First-principles data

formula	symmetry	case	functional	remark	result
a-GaZnO (Ga:Zn = 2:1)	-	O atom (bonded to 3 Ga at 1.81 to 2.05 Å), quenched structure 5, no defects	r2SCAN meta-GGA	such values missed their lab check; a learned potential made the glass	quadrupole coupling C_Q of ¹⁷O 4.44 MHz; field-gradient asymmetry η 0.86
Ge(110) with a single hydrogen atom chemisorbed on each first-layer germanium atom	-	etch step (*Ge)(*GeH)2Ge• + Br2(g) → (*Ge)(*GeH)2GeBr + Br(g) (the dangling bond taking Br from Br2), cell area 1.36 nm²	HSE06-D3(BJ)//r2SCAN+rVV10	its k-points omit Γ, so the gap may be too wide	calculated gap of the thin slab with its surface states (before the step) 1.14 eV; highest occupied level of the slab (before the step, relative to vacuum) -5.04 eV; lowest unoccupied level of the slab (before the step, relative to vacuum) -3.90 eV; calculated gap of the thin slab with its surface states (after the step, with any gaseous product gone) 2.46 eV; highest occupied level of the slab (after the step, with any gaseous product gone, relative to vacuum) -5.38 eV; lowest unoccupied level of the slab (after the step, with any gaseous product gone, relative to vacuum) -2.93 eV
w-aluminum nitride	-	Ga_{Al}–V_{Al} center, charge 0, spin 3/2, about Cs symmetry, nucleus: N with 2 Al at 1.86 Å and 1 Ga at 1.92 Å, 3.44 Å from the atom with the most spin	PBEsol on HSE06 geometries	-	isotropic ¹⁴N hyperfine coupling a 8.46 MHz; axial ¹⁴N hyperfine coupling b (A∥ = a + 2b) 9.25 MHz; quadrupole coupling eQVzz/h of ¹⁴N 3.50 MHz; net spin on the atom (in its Voronoi cell) 0.624 electrons
gas-phase abstraction Rh(MeCp)(chd) + H → Rh(cyclo[CH2CHCHCHCHCH])(MeCp) + H2	-	chd: 1,3-cyclohexadiene	transition-state theory with Eckart tunneling on ωB97M-V//ωB97X-D3(BJ)	not checked against measurements	log10 of the reaction probability per collision (100 °C, high-pressure limit) -4.0; log10 of the reaction probability per collision (200 °C, high-pressure limit) -3.6; log10 of the reaction probability per collision (300 °C, high-pressure limit) -3.4; log10 of the reaction probability per collision (400 °C, high-pressure limit) -3.2
a-GaZnO (Ga:Zn = 1:1)	-	O atom (neighbours Ga at 1.83 Å (which has 4 O), Zn at 1.96 Å (4 O), Zn at 2.10 Å (5 O), Zn at 2.19 Å (3 O); 2.8 Å from the defect) at interstitial H (charge -1; as H on metal; nearest metals Zn at 1.6 Å, Zn at 1.6 Å, Ga at 2.7 Å, Ga at 3.0 Å and Ga at 3.4 Å)	LAK ΔSCF on r2SCAN geometries	not checked against measurements; a learned potential made the glass; usually not the lowest form at this charge; includes a lasting rearrangement of the glass; without the cell's charged background, about 0.2 eV higher per unit of positive charge	core-level O 1s binding-energy shift (relative to its element's mean in the defect-free film) 0.18 eV
O_i near the a-La2O3/a-SiO2 interface	-	site 2.7 Å deep on the a-La2O3 side of interface 1, coordination 2 La + 1 O for q = 0, 3 La + 1 Si for q = -2	HSE06 hybrid DFT	one site in one model; this method missed its lab check	isotropic O-17 hyperfine coupling of the atom with the most spin (charge state -1) -46.2 MHz
C₃≡Si• centre near the nitrided SiO2/4H-SiC interfaces on the polar faces	-	0.7 Å into the 4H-SiC from interface 1, the Si face, (0001), of 4H-SiC against nitrided SiO2, total charge -1, reaction: Si-H + H in a bond of the channel → bare Si + H2	HSE06 + transition-state theory with a kT/h prefactor	one path at one site in one model; the bonds that change differ from those named; only one step of a longer route, starting from an intermediate; this method missed its lab check	log10 of the zero-point-corrected forward rate per second (at 125 °C) -5.3; log10 of the zero-point-corrected forward rate per second (at 400 °C) 2.4; log10 of the zero-point-corrected reverse rate per second (at 125 °C) 3.6; log10 of the zero-point-corrected reverse rate per second (at 400 °C) 7.6
Ga2O3 in the amorphous phase	-	O atom (bonded to 3 Ga; 3.32 Å from the defect) at an O vacancy with one H 2.3 Å away (charge -1; as H on metal; the missing O was bonded to 3 Ga; the metals nearest to the vacant site are Ga at 1.0 Å, Ga at 1.7 Å, Ga at 3.0 Å, Ga at 3.5 Å and Ga at 3.6 Å)	r2SCAN meta-GGA	such values missed their lab check; a learned potential made the glass; metals trap two of the electrons; includes a lasting rearrangement of the glass	quadrupole coupling C_Q of ¹⁷O 5.45 MHz; field-gradient asymmetry η 0.56
Si(100)-(2×1), with one H on each dimer atom	-	band of the bend of SiH bonded to three Si (8 modes per cell) at the reacting site after the step Si-H* + MoOCl4 → Si-MoOCl3* + HCl, 1.2 nm² cell	rev-vdW-DF2	not checked against measurements; the product may have lower forms	infrared intensity (per cell, field normal to the surface) 0.4 km/mol
the aqueous cleavage of the Ge-O bond of Ge(OH)F2-OSiH3 (a cluster model of SiGe's oxide) by HF with H3O⁺	-	3 further explicit waters, etchant at 1 mol/L, its parts already together, associative path	ωB97M-V/SMD//B3LYP-D4	this method missed its lab check; in ωB97M-V/SMD it lies below a neighboring minimum, so is no barrier from that side	Gibbs energy of the first transition state relative to the separated reactants (Ge-F forms and H transfer, 25 °C) 28.3 kJ/mol; Gibbs energy of the third transition state relative to the separated reactants (2 H transfers, 25 °C) -13.0 kJ/mol
a-InGaZnO (In:Ga:Zn = 5:1:6)	-	In atom (bonded to 6 O; 3.77 Å from the defect) at an O vacancy holding one H (charge -1; as H on metal; the missing O was bonded to 3 In and 1 Ga; nearest metals In at 2.2 Å, In at 2.6 Å, Ga at 2.7 Å, In at 2.8 Å and In at 3.3 Å)	HSE06 on r2SCAN geometries	such values missed their lab check, which had only other elements; a learned potential made the glass; it may ionize in a larger cell; metals trap two of the electrons, and in HSE06 such forms are almost never as stable as charge +1	quadrupole coupling C_Q of ¹¹⁵In 215 MHz
bare Al(111) surface	-	ordered monolayer of the phosphonic acid C8H19O3P (R-PO(OH)2 → RPO3H* + ½ H2, R = octyl), 2-molecule cell, 4.15 molecules/nm²	BEEF-vdW on rev-vdW-DF2 geometries	not checked against measurements	work function of the uncoated surface 4.27 eV
hexagonal Ta5N6	P63/mcm	bound H–vacancy pair, with the vacancy on the N site,, H coordination: 4 Ta, incl. E_f(V_N) vs. elemental N, H source: H2 gas	PBEsol on rescaled r2SCAN geometries	not checked against measurements; the real crystal is probably full of vacancies, unlike this ideal one	solution energy (without zero-point energy) 2.23 eV; solution energy (with zero-point energy from r2SCAN) 2.28 eV
interstitial N2 molecule in amorphous In-Ga-Zn oxide (In:Ga:Zn = 3:2:1)	-	-	HSE06 (relaxed in HSE06)	a learned potential made the glass; not checked against measurements; a lower hop is often missed; one hop doesn't show how mobile it is	standard deviation over sites beside voids of the lowest single-hop barrier (charge 0, N2 moves to another place) 0.83 eV
SiO2 (amorphous, surface OH: 4.1 nm⁻²)	-	band of the O-H stretch of OH bonded to Si (2 modes per cell) at the reacting site after the step O-H* + O-MoOCl3* → (O)2MoOCl2* + HCl (earlier: MoOCl4 binds at O-H and loses Cl as HCl), 1.5 nm² surface cell	DFT (PBEsol)	not checked against measurements; one small patch, and a learned potential made the glass; another conformer than in r2SCAN+rVV10; the product may have lower forms	infrared intensity (per cell, field normal to the surface) 52 km/mol
wurtzite zinc(II) oxide	P63mc	Ag_{Zn}–Si_{Zn} center, charge +2, spin 1/2, about C1 symmetry, nucleus: O with 3 Zn at 1.95 to 1.98 Å and 1 Ag at 2.06 Å, 2.06 Å from the atom with the most spin	DD-PBE0 on HSE06 geometries	-	isotropic ¹⁷O hyperfine coupling a -20.0 MHz; axial ¹⁷O hyperfine coupling b (A∥ = a + 2b) -25.6 MHz; quadrupole coupling eQVzz/h of ¹⁷O -2.46 MHz; net spin on the atom (in its Voronoi cell) 0.152 electrons
the aqueous reaction HCl + Si(OH)3(OGeF3) → Si(OH)4 + GeF3Cl	-	undissociated molecules at 1 mol/L in pure water, no explicit solvent	ωB97M-V/C-PCM//B3LYP-D4	checked against only a few measurements	Gibbs energy of reaction at 25 °C -14.0 kJ/mol
amorphous Ga-Zn oxide (Ga:Zn = 5:1)	-	O atom (bonded to 3 Ga and 1 Zn; 2.90 Å from the defect) at an O vacancy holding two H (charge +2; as one H on metal and a hydroxyl; the missing O was bonded to 3 Ga; nearest metals Ga at 1.8 Å, Ga at 2.0 Å, Ga at 2.2 Å, Ga at 3.1 Å and Zn at 3.6 Å)	r2SCAN meta-GGA	not checked against measurements; a learned potential made the glass; without the cell's charged background, about 0.2 eV higher per unit of positive charge; with the core hole its sign may differ	initial-state O 1s binding-energy shift (relative to its element's mean in the defect-free film) 0.47 eV; initial-state O 1s binding-energy shift (relative to the same atom without the defect) 0.04 eV
gas-phase dissociation Ge(hmds)2⁻ → Ge(hmds) + hmds⁻	-	hmds: bis(trimethylsilyl)amido	ωB97M-V//ωB97X-D3(BJ)	not checked against measurements	dissociation energy at 0 K 1.82 eV
amorphous In-Ga-Zn oxide (In:Ga:Zn = 4:2:3)	-	metal with a share of the trapped electrons at an O vacancy (charge 0)	LAK ΔSCF on r2SCAN geometries	not checked against measurements; a learned potential made the glass; some sites may ionize in a larger cell; some sites include a lasting rearrangement of the glass	core-level In 3d binding-energy shift (relative to its element's mean in the defect-free film, mean over 24 sites where that is In) -0.34 eV; core-level In 3d binding-energy shift (relative to its element's mean in the defect-free film, lowest of 24 sites where that is In) -0.91 eV; core-level In 3d binding-energy shift (relative to its element's mean in the defect-free film, highest of 24 sites where that is In) 0.06 eV; scatter (1σ) of the core-level In 3d binding-energy shift (over 24 sites where that is In) 0.25 eV; core-level In 3d binding-energy shift (relative to its element's mean in the defect-free film, mean over the 4 sites where it's bonded to 3 O) -0.22 eV; core-level In 3d binding-energy shift (relative to its element's mean in the defect-free film, mean over the 13 sites where it's bonded to 4 O) -0.34 eV
regular aluminum–oxygen bond near the interface of Al2O3 on germanium(001)	-	0.9 Å into the amorphous Al2O3 from interface 1, the upper (001) face of Ge against Al2O3, total charge 0, reaction: Al-O + H2O → Al-OH + H-O	HSE06 hybrid DFT	one path at one site in one model; an end point may not be fully relaxed; the end is hardly a minimum; the climb out of an intermediate well exceeds this barrier; more than one step, with one saddle converged; not checked against measurements	reverse barrier 0.00 eV
antipolar Pbca-ZrO2 with 6.25% of the host cations replaced by gallium and 1.56% of the oxygen sites left vacant to compensate	-	polar-phase (111) in-plane lattice, ε∥ = -1%, this phase in its lowest-energy epitaxial orientation, single quasirandom Zr30Ga2O63 supercell	HSE06 on r2SCAN+rVV10 geometries	not checked against measurements; the polar phase is strongly distorted	energy relative to the polar Pca21 film 11.8 meV per formula unit
parallel-stacked bilayer CdI2 (AbC AbC)	-	anion positions in capital letters, lowest atomic plane first	r2SCAN+rVV10	not checked against measurements	valence band maximum relative to the vacuum above (at 0.18 of the way from Γ to M) -6.589 eV; share of the valence band maximum on layer 1 from the bottom 50 %; share of the valence band maximum on layer 2 from the bottom 50 %; conduction band minimum relative to the vacuum above (at M) -3.788 eV; share of the conduction band minimum on layer 1 from the bottom 50 %; share of the conduction band minimum on layer 2 from the bottom 50 %
β-Si3N4(0001) (NH2: 6.0 nm⁻², NH: 6.0 nm⁻²)	-	band of the N-H stretch of hydrogen-bonded NH2 bonded to Hf and Si (the lower in wavenumber of 2 such; one mode per cell) at the reacting site after the step N-HfCl(NH2)2* + NH3 → N-Hf(NH2)3* + HCl (earlier: HfCl4 binds at N-H and loses Cl as HCl, then NH3 replaces the grafted group's Cl with NH2, releasing HCl (twice)), 1.5 nm² surface cell	DFT (PBEsol)	not checked against measurements; the product may have lower forms	infrared intensity (per cell, field normal to the surface) 17 km/mol
protolytic elimination of CH3CHCH2 from Rh(CH2CHCH2)(CO)2 + PH3 to form Rh(PH2)(CO)2 in the gas phase	-	-	transition-state theory with Eckart tunneling on PBE0-D3(BJ)//ωB97X-D3(BJ)	the same calculation in ωB97M-V missed its lab check on rates	log10 of the rate constant in cm³ molecule⁻¹ s⁻¹ (100 °C, high-pressure limit) -24.6; log10 of the rate constant in cm³ molecule⁻¹ s⁻¹ (200 °C, high-pressure limit) -22.3; log10 of the rate constant in cm³ molecule⁻¹ s⁻¹ (300 °C, high-pressure limit) -20.7; log10 of the rate constant in cm³ molecule⁻¹ s⁻¹ (400 °C, high-pressure limit) -19.6
H interstitial near the HfSiO4–Si(001) interface	-	0.2 Å into the amorphous HfSiO4 from interface 2, the lower (001) face of Si against HfSiO4, bonded to 2 Si at charge +1, bonded to 1 Si at charge -1	HSE06 hybrid DFT	one site in one model; this method missed its lab check	transition level above valence band of amorphous HfSiO4 (0/-1) 4.04 eV; transition level below conduction band of amorphous HfSiO4 (0/-1) 1.86 eV
wet-chemical oxidation of the Si-H bond in a SiH(SiH3)F-H cluster representing silicon by aqueous HO2⁻	-	stepwise oxidative pathway, 1 M etchant, 3 added explicit waters	r2SCAN-D4/SMD//B3LYP-D4	this method missed its lab check	Gibbs energy of the intermediate relative to the separated reactants (adduct, 25 °C) -31.5 kJ/mol; Gibbs energy of the second transition state relative to the separated reactants (H-O forms, Si-H breaks, O-O breaks and H transfer, 25 °C) -13.5 kJ/mol; Gibbs energy of the product complex relative to the separated reactants (25 °C) -454.8 kJ/mol
tetragonal molybdenum disilicide	I4/mmm	vacancy-assisted Co migration, Si-substitutional, in a pair with V_Si, rich limits at Δμi = 0 or zero vacancy formation energy, whichever is reached first, without other compounds	RPBE on r2SCAN geometries	the same calculation in r2SCAN missed its lab check; may not be converged with the cell's size; an upper bound; diffusion in real samples may be far faster	activation energy of diffusion with equilibrium vacancies (Mo-rich) 2.00 eV; activation energy of diffusion with equilibrium vacancies (Si-rich) 2.69 eV
second transition state in the aqueous cleavage of the Ge-O bond of Ge(OH)3-OSiH3 (a cluster model of SiGe's oxide) by H3PO4	-	6 further explicit waters, etchant at 1 mol/L, associative path; at this point: H transfer	B3LYP-D4/C-PCM	-	Ge-O distance (bond to the leaving group) 1.975 Å; magnitude of the imaginary frequency 546 cm-1
cerium-doped Hf0.5Zr0.5O2 in the polar Pca2_1 phase, Ce on 12.5% of cation sites	-	ε = -2% (biaxial), (001) film, Hf14Zr14Ce4O64 SQS supercell, uniform P reversal, oxygen moving across the cation planes via a Pbcm structure	r2SCAN meta-GGA	not checked against measurements	switching barrier 142.5 meV per formula unit; energy of the reversed state relative to the start, with the dopants left in place 0.0 meV per formula unit; spontaneous polarization (half the charge switched along c) 71.3 μC/cm²
Ir(100): cyclo[CCCHCH(O)CHCH]* → cyclo[CCCHCCH(O)CH]* + H*	-	-	RPBE//rev-vdW-DF2	-	activation barrier from the adsorbed reactant 1.50 eV
cubic scandium trialuminide	Pm-3m	L1_2 phase, under uniaxial tensile stress along [211]	DFT (PBEsol)	not checked against measurements; in r2SCAN an instability sets in before the peak	engineering tensile strain at the peak stress 22.5 %